NiGaF6 in R-3; PET-OMat-S (machine-learned potential); K<sub>0</sub>: 44 GPa
cubic CrSc<sub>2</sub>H<sub>6</sub> in #225; GGA-PBEsol (remark: without LO-TO splitting); top zone-centre optical mode: 1710 cm-1
hexagonal Ga<sub>6</sub>Pt<sub>4</sub>Ca in #187, Pt-site Pd (10-fold site), 1 out of 12; r²SCAN; ΔE<sub>sub</sub>: 0.43 eV
LaYS2 in R-3m, (11-20) surface, 5.9 Å film; r2SCAN+SOC; near-Fermi-level density of states (DOS, window half-width ≈ 0.2 eV): 0.558 states/eV per atom